Relaxed structures from a DFT study of these cases:
- an O vacancy with added Cl near the interface of amorphous Al2O3 on monolayer MoS2
- an O vacancy near the interface of amorphous Al2O3 on monolayer MoS2

They can include metastable forms and reference structures, such as a clean host or a free molecule. Learned potentials proposed many of the starting structures, and made any amorphous part.

A periodic cell (Al60ClH8Mo16O93S32, charge +1), relaxed in r2SCAN+rVV10:
210
Lattice="12.6898 0 0 0 10.9897 0 0 0 19.6064" pbc="T T T"
S 3.516 1.679 1.443
S 6.676 1.678 1.43
S 9.85 1.675 1.435
S 1.913 4.423 1.448
S 5.091 4.426 1.43
S 8.26 4.423 1.416
S 11.444 4.424 1.421
S 0.34 7.181 1.409
S 3.522 7.173 1.429
S 6.672 7.177 1.431
S 9.842 7.183 1.413
S 5.096 9.92 1.445
S 8.258 9.922 1.428
S 11.413 9.925 1.444
S 0.306 1.684 1.518
S 1.951 9.918 1.459
Mo 1.932 0.769 3.006
Mo 5.098 0.764 2.999
Mo 8.26 0.763 2.988
Mo 11.422 0.753 3.016
Mo 0.326 3.53 3.022
Mo 3.512 3.511 2.998
Mo 6.68 3.512 2.987
Mo 9.851 3.521 2.98
Mo 1.927 6.265 2.977
Mo 5.096 6.252 2.995
Mo 8.261 6.255 2.972
Mo 11.437 6.265 2.964
Mo 0.325 9.007 2.977
Mo 3.524 8.993 3.004
Mo 6.684 9.005 2.997
Mo 9.843 9.008 2.989
S 9.84 1.694 4.543
S 8.267 4.431 4.541
S 11.42 4.455 4.532
S 0.34 7.178 4.517
S 9.841 7.174 4.52
S 1.914 9.905 4.528
S 0.332 1.683 4.573
S 3.519 1.679 4.553
S 6.683 1.685 4.553
S 1.926 4.447 4.557
S 5.1 4.421 4.554
S 3.509 7.161 4.555
S 6.689 7.168 4.55
S 5.102 9.922 4.561
S 8.266 9.923 4.555
S 11.434 9.906 4.557
H 2.038 10.661 6.574
H 8.836 1.421 6.941
H 8.171 7.311 6.866
H 3.3 2.308 7.297
O 2.334 2.65 7.348
O 11.538 3.319 7.252
Cl 11.454 6.368 7.253
O 2.307 10.929 7.468
O 12.385 0.605 7.842
O 9.345 1.451 7.755
O 4.798 2.092 7.792
O 8.401 7.155 7.795
O 10.604 9.235 7.76
O 0.848 8.838 7.906
Al 11.09 1.851 7.983
O 6.801 4.6 8.037
O 4.056 4.857 8.042
O 1.199 5.321 8.119
Al 1.342 1.359 8.208
Al 10.042 7.745 8.323
Al 12.119 9.849 8.283
Al 5.426 3.627 8.418
Al 2.476 4.111 8.374
Al 12.355 4.333 8.372
Al 1.065 7.122 8.42
O 2.862 7.59 8.389
O 4.593 9.931 8.448
Al 2.622 9.43 8.499
O 5.707 7.193 8.609
Al 5.234 0.656 8.702
Al 7.179 6.12 8.685
Al 4.114 6.439 8.804
O 6.895 1.089 9.155
O 0.555 2.86 9.184
Al 8.639 1.411 9.442
Al 5.588 8.779 9.396
O 2.264 1.134 9.699
O 10.702 1.915 9.745
O 11.613 4.669 9.934
O 10.145 7.191 9.941
O 0.243 7.254 9.983
O 2.811 3.809 10.07
O 12.098 9.917 10.075
O 5.397 3.457 10.22
O 2.191 9.676 10.249
O 9.352 10.961 10.218
O 6.937 9.351 10.302
O 7.635 6.21 10.39
O 4.851 0.644 10.477
O 3.822 6.159 10.538
Al 1.749 2.558 10.624
O 8.066 2.544 10.701
Al 11.094 0.216 10.816
Al 11.782 2.999 10.776
Al 11.566 6.27 10.76
Al 6.253 1.926 10.905
O 4.679 8.595 10.888
Al 0.611 8.799 10.938
Al 3.148 0.197 10.95
Al 4.118 4.46 11.145
Al 8.251 10.071 11.21
O 12.465 1.237 11.38
Al 8.985 7.12 11.408
Al 3.489 7.553 11.643
O 0.611 3.322 11.811
Al 5.65 9.924 11.811
Al 6.888 5.602 11.866
O 9.228 8.802 11.927
O 7.045 0.174 12.047
O 2.581 1.676 12.103
Al 8.856 3.101 12.14
O 10.6 3.409 12.119
O 10.265 6.114 12.09
O 1.811 7.891 12.097
O 12.609 5.699 12.279
O 5.356 4.986 12.386
O 12.118 8.415 12.36
O 3.943 10.387 12.405
O 10.619 10.802 12.548
O 2.956 4.337 12.617
O 5.862 2.288 12.67
O 7.735 4.296 12.743
O 7.802 6.78 12.824
Al 0.736 1.607 12.866
Al 1.075 4.451 13.118
Al 10.988 4.879 13.129
Al 10.642 9.109 13.149
Al 0.535 7.148 13.156
O 6.239 8.994 13.225
O 8.807 1.772 13.262
O 4.071 7.133 13.29
Al 3.244 2.699 13.648
O 1.389 0.026 13.676
Al 10.329 1.054 13.737
Al 7.074 1.234 13.68
Al 6.083 3.808 13.788
Al 3.136 10.784 13.855
Al 3.516 5.566 13.997
O 12.02 1.551 14.098
O 1.503 2.853 14.136
O 1.668 5.867 14.131
Al 8.151 5.698 14.18
Al 4.957 8.344 14.215
O 12.237 4.35 14.342
O 9.68 4.772 14.357
O 9.5 8.594 14.55
O 3.748 1.244 14.641
O 4.325 3.883 14.573
O 12.205 7.139 14.692
Al 7.532 9.119 14.817
O 6.871 2.59 14.881
O 6.594 5.237 14.857
O 3.672 9.456 14.909
O 11.724 9.73 14.868
O 6.984 10.875 14.852
Al 0.269 10.951 15.038
O 9.819 0.429 15.257
Al 12.613 2.82 15.406
O 6.074 8.229 15.55
Al 0.072 5.634 15.712
O 3.803 5.994 15.738
O 8.482 6.529 15.808
Al 10.109 7.147 15.868
Al 12.592 8.36 15.993
Al 9.92 4.347 16.096
O 1.187 9.616 16.134
Al 10.072 9.809 16.083
O 0.548 1.266 16.232
O 10.832 2.822 16.267
Al 4.127 1.39 16.389
O 11.03 5.686 16.436
O 0.687 4.106 16.525
Al 4.317 4.4 16.454
Al 2.915 9.506 16.499
O 8.295 9.605 16.486
Al 7.015 2.733 16.648
Al 7.082 5.474 16.65
Al 7.107 0 16.701
Al 9.875 1.4 16.726
O 1.03 6.969 16.675
O 3.343 2.905 16.798
O 8.342 4.104 16.834
O 10.97 8.364 16.807
O 5.762 1.278 16.921
Al 2.74 6.626 17.025
O 5.886 4.068 17.091
O 3.051 0.157 17.197
O 8.185 1.426 17.189
Al 5.613 8.067 17.241
O 3.679 8.152 17.348
O 10.607 0 17.52
Al 1.999 3.728 17.6
Al 1.402 0.74 17.654
O 6.328 6.625 17.736
O 6.002 9.769 17.747
O 2.966 5.136 17.92
H 11.399 10.853 18.078
H 5.457 10.219 18.404
O 1.529 2.306 18.56
O 0.365 10.772 18.643
H 0.567 9.899 18.983
H 0.942 2.305 19.343

A periodic cell (Al60ClH8Mo16O93S32, net moment 1 μB), relaxed in r2SCAN+rVV10:
210
Lattice="12.6898 0 0 0 10.9897 0 0 0 19.6064" pbc="T T T"
S 6.718 1.701 1.446
S 5.134 4.447 1.445
S 8.301 4.446 1.431
S 11.482 4.449 1.434
S 0.379 7.203 1.423
S 3.565 7.19 1.441
S 6.714 7.198 1.447
S 9.881 7.205 1.429
S 8.298 9.945 1.446
S 0.345 1.702 1.537
S 3.559 1.7 1.455
S 9.889 1.698 1.451
S 1.954 4.443 1.458
S 1.988 9.941 1.478
S 5.143 9.942 1.455
S 11.449 9.946 1.463
Mo 1.978 0.794 3.019
Mo 5.138 0.785 3.008
Mo 8.3 0.786 3.001
Mo 11.452 0.771 3.031
Mo 3.55 3.532 3.007
Mo 6.721 3.535 2.999
Mo 9.889 3.544 2.991
Mo 0.365 3.556 3.029
Mo 1.965 6.285 2.985
Mo 5.14 6.271 3.006
Mo 8.3 6.275 2.984
Mo 11.477 6.287 2.975
Mo 0.358 9.023 2.992
Mo 3.572 9.009 3.009
Mo 6.725 9.025 3.009
Mo 9.88 9.029 3.003
S 8.308 4.453 4.55
S 11.462 4.478 4.534
S 0.382 7.196 4.526
S 9.879 7.195 4.529
S 1.96 9.924 4.531
S 0.372 1.705 4.576
S 3.564 1.702 4.559
S 6.722 1.706 4.561
S 9.878 1.719 4.555
S 5.14 4.441 4.561
S 1.967 4.469 4.561
S 3.551 7.182 4.56
S 6.731 7.189 4.561
S 5.143 9.942 4.566
S 8.304 9.946 4.565
S 11.472 9.925 4.568
H 2.08 10.684 6.553
H 8.184 7.278 6.843
H 8.834 1.421 6.924
H 3.277 2.31 7.277
O 11.519 3.33 7.265
Cl 11.474 6.384 7.262
O 2.318 2.653 7.351
O 2.299 10.935 7.469
O 9.33 1.451 7.748
O 12.372 0.61 7.848
O 4.789 2.096 7.797
O 8.4 7.146 7.781
O 10.589 9.242 7.777
O 0.838 8.845 7.915
Al 11.073 1.854 7.971
O 6.801 4.597 8.048
O 4.055 4.861 8.041
O 1.196 5.32 8.127
Al 1.329 1.359 8.202
Al 10.034 7.742 8.315
Al 12.108 9.855 8.28
Al 5.421 3.629 8.411
Al 2.475 4.115 8.365
Al 12.35 4.338 8.372
Al 1.048 7.124 8.409
O 2.85 7.592 8.387
O 4.585 9.933 8.446
Al 2.607 9.432 8.489
O 5.701 7.195 8.607
Al 5.225 0.657 8.694
Al 7.175 6.124 8.675
Al 4.105 6.445 8.796
O 6.886 1.087 9.157
O 0.541 2.862 9.191
Al 8.631 1.412 9.433
Al 5.581 8.781 9.389
O 2.249 1.135 9.698
O 10.69 1.915 9.74
O 11.607 4.674 9.935
O 10.137 7.189 9.937
O 0.238 7.255 9.984
O 2.805 3.811 10.063
O 12.092 9.921 10.075
O 5.39 3.46 10.217
O 2.186 9.677 10.247
O 9.343 10.962 10.214
O 6.93 9.351 10.297
O 7.628 6.215 10.383
O 4.842 0.646 10.472
O 3.815 6.162 10.532
Al 1.742 2.563 10.618
O 8.06 2.545 10.693
Al 11.085 0.22 10.81
Al 11.778 2.999 10.764
Al 11.56 6.274 10.757
Al 3.139 0.199 10.944
Al 6.245 1.928 10.896
O 4.673 8.596 10.883
Al 0.605 8.801 10.934
Al 4.111 4.463 11.138
Al 8.244 10.071 11.205
O 12.454 1.241 11.376
Al 8.98 7.121 11.403
Al 3.482 7.556 11.637
O 0.605 3.324 11.809
Al 5.642 9.926 11.805
Al 6.883 5.602 11.857
O 9.222 8.804 11.921
O 7.038 0.173 12.043
O 2.578 1.683 12.096
Al 8.852 3.1 12.131
O 10.595 3.412 12.111
O 10.26 6.117 12.089
O 1.805 7.893 12.096
O 12.603 5.701 12.279
O 5.351 4.988 12.379
O 12.112 8.416 12.359
O 3.936 10.389 12.399
O 10.61 10.804 12.542
O 2.95 4.341 12.61
O 5.858 2.289 12.662
O 7.731 4.296 12.733
O 7.797 6.779 12.817
Al 0.727 1.612 12.86
Al 1.07 4.452 13.117
Al 10.984 4.878 13.124
Al 10.637 9.113 13.149
Al 0.529 7.15 13.157
O 6.234 8.993 13.216
O 8.803 1.773 13.254
O 4.067 7.137 13.284
Al 3.237 2.701 13.643
O 1.383 0.032 13.656
Al 10.324 1.055 13.736
Al 7.069 1.234 13.673
Al 6.075 3.808 13.783
Al 3.13 10.786 13.85
Al 3.512 5.568 13.992
O 12.013 1.556 14.09
O 1.498 2.854 14.132
O 1.664 5.869 14.124
Al 8.147 5.695 14.172
Al 4.955 8.347 14.211
O 12.232 4.349 14.341
O 9.674 4.766 14.35
O 9.487 8.593 14.54
O 3.742 1.248 14.632
O 4.317 3.885 14.567
O 12.197 7.134 14.692
O 6.588 5.237 14.845
Al 7.53 9.12 14.814
O 6.978 10.875 14.845
O 6.868 2.59 14.872
O 3.684 9.466 14.904
O 11.704 9.733 14.858
Al 0.274 10.931 15.027
O 9.807 0.432 15.253
Al 12.608 2.811 15.405
O 6.072 8.234 15.546
Al 0.062 5.627 15.716
O 3.798 6 15.727
O 8.476 6.525 15.798
Al 10.102 7.143 15.862
Al 12.589 8.351 16.001
O 1.2 9.583 16.046
Al 9.912 4.341 16.092
Al 10.068 9.809 16.076
O 0.542 1.249 16.223
O 10.825 2.817 16.264
Al 4.116 1.389 16.384
O 11.02 5.68 16.431
O 0.682 4.097 16.525
Al 4.298 4.405 16.463
Al 2.908 9.508 16.489
O 8.291 9.606 16.477
Al 7.005 2.728 16.641
Al 7.07 5.468 16.639
Al 9.87 1.394 16.73
O 1.02 6.955 16.676
Al 7.097 10.987 16.699
O 3.329 2.901 16.79
O 8.331 4.1 16.821
O 10.96 8.36 16.796
O 5.755 1.278 16.906
Al 2.734 6.628 17.019
O 5.875 4.064 17.074
O 3.034 0.159 17.178
O 8.177 1.423 17.183
Al 5.603 8.066 17.237
O 3.671 8.152 17.333
O 10.608 10.979 17.506
Al 1.992 3.724 17.61
Al 1.394 0.751 17.66
O 6.311 6.617 17.716
O 5.993 9.765 17.741
O 2.974 5.13 17.896
H 11.388 10.811 18.075
H 5.527 10.175 18.481
O 0.373 10.663 18.519
O 1.519 2.306 18.564
H 0.632 10.156 19.292
H 0.975 2.293 19.385

A periodic cell (Al60ClH8Mo16O93S32, charge +1), relaxed in r2SCAN+rVV10:
210
Lattice="12.6898 0 0 0 10.9897 0 0 0 19.6064" pbc="T T T"
S 6.69 1.658 1.437
S 9.866 1.655 1.441
S 5.102 4.404 1.439
S 8.274 4.401 1.421
S 11.462 4.402 1.429
S 3.535 7.149 1.436
S 0.357 7.157 1.414
S 6.685 7.155 1.436
S 9.857 7.16 1.416
S 5.11 9.899 1.45
S 8.272 9.902 1.431
S 11.429 9.905 1.448
S 0.325 1.666 1.523
S 3.529 1.66 1.452
S 1.927 4.397 1.469
S 1.965 9.898 1.466
Mo 1.946 0.748 3.014
Mo 5.112 0.742 3.005
Mo 8.275 0.741 2.992
Mo 11.438 0.732 3.02
Mo 0.341 3.508 3.036
Mo 3.525 3.49 3.013
Mo 6.694 3.49 2.994
Mo 9.865 3.5 2.985
Mo 1.943 6.242 2.987
Mo 5.11 6.231 3.002
Mo 8.276 6.234 2.975
Mo 11.452 6.244 2.969
Mo 0.339 8.984 2.983
Mo 3.539 8.97 3.009
Mo 6.699 8.983 3
Mo 9.857 8.987 2.99
S 9.856 1.672 4.547
S 8.282 4.411 4.547
S 11.432 4.437 4.539
S 0.353 7.157 4.524
S 9.854 7.154 4.521
S 1.929 9.882 4.533
S 0.346 1.659 4.582
S 3.534 1.655 4.562
S 6.699 1.662 4.559
S 1.94 4.428 4.572
S 5.116 4.401 4.564
S 3.525 7.141 4.563
S 6.705 7.147 4.554
S 5.118 9.899 4.566
S 8.281 9.901 4.558
S 11.447 9.884 4.56
H 2.043 10.667 6.569
H 8.833 1.428 6.93
H 8.165 7.319 6.851
O 11.534 3.325 7.244
Cl 11.452 6.375 7.247
H 3.301 2.313 7.294
O 2.335 2.654 7.346
O 2.306 10.935 7.465
O 9.34 1.46 7.745
O 10.601 9.244 7.748
O 12.384 0.612 7.836
O 4.795 2.093 7.785
O 8.395 7.165 7.78
O 0.845 8.845 7.901
Al 11.086 1.856 7.972
O 6.794 4.606 8.032
O 4.05 4.862 8.042
O 1.195 5.328 8.112
Al 1.341 1.364 8.202
Al 10.036 7.755 8.309
Al 12.116 9.856 8.274
Al 5.42 3.631 8.409
Al 2.468 4.116 8.372
Al 12.352 4.341 8.36
Al 1.061 7.129 8.412
O 2.857 7.596 8.385
Al 2.618 9.435 8.496
O 4.584 9.931 8.451
O 5.699 7.198 8.613
Al 5.229 0.657 8.697
Al 7.175 6.129 8.671
Al 4.105 6.444 8.804
O 6.89 1.094 9.149
O 0.556 2.87 9.174
Al 8.635 1.418 9.43
Al 5.575 8.78 9.405
O 2.264 1.141 9.695
O 10.701 1.921 9.736
O 11.609 4.676 9.921
O 10.145 7.204 9.927
O 0.243 7.261 9.977
O 2.803 3.822 10.072
O 12.095 9.926 10.065
O 5.384 3.455 10.209
O 2.188 9.684 10.249
O 9.348 10.967 10.203
O 6.927 9.359 10.301
O 7.642 6.223 10.373
O 4.851 0.641 10.475
O 3.812 6.171 10.539
Al 1.743 2.566 10.615
O 8.064 2.554 10.687
Al 11.56 6.277 10.744
Al 11.092 0.226 10.804
Al 11.778 3.008 10.763
Al 3.146 0.203 10.948
Al 6.252 1.933 10.889
O 4.671 8.598 10.904
Al 0.609 8.808 10.932
Al 4.113 4.474 11.14
Al 8.249 10.08 11.199
O 12.469 1.246 11.364
Al 8.988 7.135 11.395
Al 3.483 7.551 11.66
O 0.606 3.332 11.801
Al 6.896 5.616 11.845
Al 5.647 9.941 11.807
O 9.229 8.814 11.915
O 7.049 0.181 12.042
O 2.589 1.697 12.094
Al 8.856 3.107 12.126
O 10.597 3.418 12.105
O 10.258 6.119 12.072
O 1.804 7.896 12.103
O 12.6 5.711 12.266
O 12.109 8.431 12.348
O 5.37 4.994 12.354
O 3.943 10.408 12.413
O 10.614 10.82 12.533
O 2.942 4.375 12.623
O 5.871 2.294 12.653
O 7.739 4.307 12.732
O 7.801 6.791 12.811
Al 0.726 1.62 12.857
Al 1.055 4.463 13.108
Al 10.979 4.888 13.116
Al 0.505 7.163 13.149
Al 10.638 9.131 13.144
O 6.234 9.004 13.218
O 8.806 1.785 13.254
O 4.053 7.134 13.331
Al 3.233 2.708 13.622
O 1.389 0.046 13.661
Al 10.328 1.065 13.732
Al 7.076 1.24 13.671
Al 6.107 3.818 13.742
Al 3.134 10.811 13.862
Al 3.451 5.587 14.029
O 12.018 1.563 14.086
O 1.501 2.869 14.122
O 1.624 5.888 14.136
Al 8.146 5.714 14.173
Al 4.951 8.377 14.212
O 12.226 4.354 14.326
O 9.676 4.788 14.348
O 4.352 3.882 14.519
O 9.483 8.622 14.534
O 3.728 1.278 14.656
O 12.148 7.145 14.677
Al 7.528 9.127 14.814
O 11.718 9.74 14.843
O 6.971 10.886 14.844
O 6.876 2.607 14.866
O 6.584 5.246 14.856
O 3.678 9.487 14.914
Al 0.269 10.956 15.026
O 9.813 0.435 15.248
Al 12.621 2.832 15.399
O 6.063 8.233 15.544
Al 0.076 5.646 15.7
O 3.7 5.889 15.82
O 8.491 6.549 15.789
Al 10.136 7.144 15.829
Al 12.582 8.375 15.981
Al 9.939 4.349 16.082
O 1.184 9.628 16.096
Al 10.052 9.811 16.076
O 0.544 1.274 16.219
O 10.838 2.821 16.258
Al 4.433 4.339 16.304
Al 4.106 1.423 16.41
O 11.037 5.685 16.433
O 0.706 4.116 16.495
Al 2.902 9.517 16.497
O 8.277 9.618 16.482
Al 7.041 2.743 16.633
O 1.005 7.004 16.64
Al 7.091 0.012 16.692
Al 9.88 1.402 16.719
Al 7.114 5.496 16.651
O 3.374 2.991 16.825
O 8.363 4.117 16.821
O 10.957 8.374 16.787
O 5.754 1.304 16.908
O 5.927 4.079 17.096
Al 2.682 6.618 17.118
O 3.035 0.182 17.197
O 8.186 1.432 17.179
Al 5.599 8.075 17.236
O 3.666 8.149 17.331
O 10.6 10.986 17.512
Al 1.999 3.806 17.63
Al 1.386 0.772 17.655
O 6.34 6.642 17.726
O 5.977 9.784 17.732
H 11.388 10.832 18.071
O 2.708 5.264 18.182
H 5.447 10.225 18.406
O 1.532 2.339 18.544
O 0.354 10.766 18.601
H 0.622 10.007 19.122
H 0.969 2.34 19.343

A periodic cell (Al60ClH8Mo16O93S32, charge +1), relaxed in HSE06+D3(BJ):
210
Lattice="12.6898 0 0 0 10.9897 0 0 0 19.6064" pbc="T T T"
S 3.543 1.709 1.484
S 6.705 1.706 1.472
S 9.881 1.703 1.48
S 1.943 4.452 1.493
S 5.12 4.454 1.473
S 8.291 4.45 1.461
S 11.473 4.453 1.468
S 0.368 7.207 1.46
S 3.548 7.199 1.474
S 6.701 7.202 1.474
S 9.873 7.209 1.46
S 1.973 9.947 1.504
S 5.125 9.948 1.484
S 8.288 9.949 1.471
S 11.443 9.953 1.49
S 0.338 1.715 1.551
Mo 1.959 0.799 3.027
Mo 5.126 0.792 3.018
Mo 8.288 0.79 3.01
Mo 11.453 0.782 3.038
Mo 3.54 3.539 3.021
Mo 6.708 3.539 3.01
Mo 9.88 3.547 3.006
Mo 0.356 3.557 3.044
Mo 1.956 6.293 3.006
Mo 5.124 6.279 3.018
Mo 8.291 6.282 2.997
Mo 11.466 6.291 2.995
Mo 0.352 9.033 3.007
Mo 3.552 9.021 3.024
Mo 6.713 9.032 3.017
Mo 9.872 9.035 3.014
S 9.867 1.719 4.547
S 8.295 4.457 4.545
S 11.45 4.478 4.539
S 0.367 7.205 4.529
S 9.87 7.201 4.526
S 1.945 9.937 4.53
S 0.362 1.711 4.572
S 3.548 1.708 4.553
S 6.71 1.711 4.553
S 5.128 4.449 4.556
S 1.956 4.473 4.561
S 3.539 7.191 4.559
S 6.718 7.196 4.551
S 5.131 9.949 4.559
S 11.461 9.935 4.561
S 8.292 9.95 4.556
H 2.04 10.652 6.589
H 8.172 7.28 6.875
H 8.847 1.463 6.955
H 3.293 2.298 7.322
O 11.535 3.309 7.271
Cl 11.465 6.356 7.256
O 2.334 2.633 7.367
O 2.288 10.912 7.486
O 9.345 1.456 7.771
O 4.794 2.083 7.811
O 8.398 7.132 7.801
O 10.61 9.207 7.774
O 12.38 0.594 7.859
O 0.841 8.823 7.924
Al 11.093 1.846 8.006
O 6.776 4.598 8.053
O 4.039 4.846 8.06
O 1.192 5.308 8.136
Al 1.336 1.347 8.224
Al 10.044 7.719 8.326
Al 12.115 9.836 8.299
Al 5.41 3.618 8.435
Al 2.462 4.094 8.393
Al 12.354 4.32 8.385
Al 1.055 7.108 8.434
O 2.849 7.578 8.402
O 4.582 9.928 8.45
Al 2.603 9.417 8.515
O 5.691 7.186 8.618
Al 5.225 0.649 8.719
Al 7.163 6.114 8.695
Al 4.1 6.428 8.817
O 6.885 1.087 9.17
O 0.558 2.85 9.19
Al 5.565 8.773 9.398
Al 8.63 1.401 9.451
O 2.258 1.124 9.711
O 10.705 1.898 9.761
O 11.61 4.652 9.94
O 10.135 7.162 9.94
O 0.225 7.241 9.988
O 2.804 3.795 10.082
O 12.093 9.914 10.085
O 5.385 3.441 10.23
O 9.343 10.952 10.218
O 6.909 9.357 10.298
O 2.175 9.669 10.257
O 7.62 6.206 10.396
O 4.846 0.619 10.49
O 3.81 6.148 10.546
Al 1.744 2.545 10.635
O 8.067 2.541 10.698
Al 11.089 0.213 10.817
Al 11.78 2.987 10.786
Al 11.553 6.252 10.761
Al 6.258 1.917 10.905
O 4.656 8.591 10.884
Al 0.597 8.784 10.941
Al 3.136 0.183 10.954
Al 4.111 4.449 11.148
Al 8.236 10.061 11.2
O 12.458 1.235 11.385
Al 8.979 7.105 11.408
Al 3.472 7.547 11.639
O 0.607 3.312 11.814
Al 5.635 9.939 11.787
Al 6.88 5.597 11.87
O 9.215 8.791 11.91
O 7.042 0.174 12.033
O 2.574 1.666 12.108
Al 8.853 3.094 12.137
O 10.594 3.401 12.115
O 10.259 6.104 12.088
O 1.795 7.876 12.088
O 12.595 5.681 12.273
O 5.349 4.981 12.382
O 12.107 8.399 12.355
O 3.926 10.376 12.402
O 10.611 10.789 12.537
O 2.95 4.323 12.614
O 5.871 2.282 12.659
O 7.73 4.289 12.731
O 7.798 6.768 12.82
Al 0.728 1.604 12.868
Al 1.065 4.44 13.118
Al 10.984 4.867 13.118
Al 0.521 7.129 13.142
Al 10.632 9.099 13.133
O 6.229 9.001 13.195
O 8.809 1.764 13.25
O 4.059 7.134 13.282
Al 3.226 2.697 13.643
O 1.377 0.028 13.668
Al 10.327 1.042 13.723
Al 7.077 1.232 13.659
Al 6.078 3.795 13.773
Al 3.12 10.794 13.841
Al 3.511 5.558 13.975
O 12.011 1.543 14.089
O 1.491 2.847 14.131
O 1.661 5.861 14.105
Al 8.149 5.675 14.163
Al 4.943 8.364 14.18
O 12.229 4.34 14.333
O 9.675 4.753 14.338
O 9.49 8.586 14.524
O 3.737 1.246 14.625
O 4.322 3.871 14.554
O 12.188 7.123 14.675
O 6.592 5.22 14.837
Al 7.517 9.12 14.785
O 11.711 9.721 14.849
O 6.975 10.872 14.822
O 6.869 2.58 14.86
O 3.665 9.466 14.888
Al 0.26 10.936 15.026
O 9.811 0.416 15.235
Al 12.595 2.808 15.395
O 6.061 8.23 15.508
Al 0.053 5.622 15.699
O 3.787 5.97 15.713
O 8.486 6.505 15.781
Al 10.106 7.132 15.831
Al 12.578 8.348 15.971
Al 10.058 9.793 16.05
Al 9.906 4.337 16.075
O 1.177 9.595 16.087
O 0.531 1.254 16.219
O 10.814 2.809 16.251
Al 4.117 1.383 16.368
Al 4.314 4.388 16.424
O 11.017 5.673 16.416
O 8.28 9.6 16.447
O 0.671 4.092 16.509
Al 2.897 9.5 16.468
Al 7.006 2.722 16.621
Al 7.074 5.459 16.621
O 1.016 6.953 16.647
Al 9.862 1.383 16.701
Al 7.096 10.983 16.664
O 3.338 2.899 16.776
O 8.331 4.092 16.814
O 10.954 8.349 16.774
O 5.752 1.267 16.893
Al 2.724 6.612 16.989
O 5.878 4.056 17.066
O 3.033 0.152 17.168
O 8.173 1.415 17.16
Al 5.599 8.056 17.193
O 3.663 8.14 17.303
O 10.591 10.972 17.493
Al 1.395 0.747 17.638
Al 1.994 3.723 17.569
O 6.316 6.619 17.689
O 5.993 9.75 17.712
O 2.946 5.132 17.895
H 11.378 10.827 18.049
H 5.476 10.184 18.395
O 1.537 2.31 18.547
O 0.361 10.756 18.592
H 0.646 10.059 19.178
H 0.957 2.312 19.327
